Calculated properties

Calculations on sinoite (disilicon dinitride oxide) with DFT-PBEsol yield an average electron effective mass of 0.46 m_0.

Calculations on Al2LuYO6 [P-3m1, #164] (-1% strain applied along the [1-100] axis) with DFT-r2SCAN yield an average electron effective mass of 0.40 m_0.

Calculations on C14H22CuN4 [P-1, #2] (pressurized to 1 GPa) with r2SCAN+D3(BJ) (remark: doubtful) yield an average electron effective mass of 4.36 m_0.

Calculations on V2CuScO7 [C2, #5] with DFT-PBEsol (remark: doubtful: it relaxed to a cell whose proportions differ from the given one's by over 8%) yield an average electron effective mass of 2.01 m_0.

Calculations on SrSiCl6 [Fm-3m, #225] with GLLB-SC yield an average electron effective mass of 0.58 m_0.

With DFT-PBEsol, we obtain for Be3Zn4S5Se2 [R3m] (+6.75% shear strain between [1-100] and [0001]) an average electron effective mass of 0.23 m_0.

Calculations on La2LiO3H [Immm, #71] with DFT-r2SCAN yield an average electron effective mass of 0.67 m_0.

With DFT-r2SCAN, we obtain for wurtzite magnesium telluride (under +3.6% shear between [1-100] and [11-20]) an average electron effective mass of 0.19 m_0.

With DFT-HSE06, we obtain for VCsCl6 [F-43m, #216] an average electron effective mass of 3.20 m_0.

With DFT-r2SCAN, we obtain for Zn5MgSiO8 [Immm, #71] an average electron effective mass of 0.29 m_0.

With DFT-HSE06, we obtain for AlCsS2 [R-3m, #166] an average electron effective mass of 0.43 m_0.

With DFT-r2SCAN, we obtain for GaAu2LaO4 [C2/m, #12] an average electron effective mass of 0.33 m_0.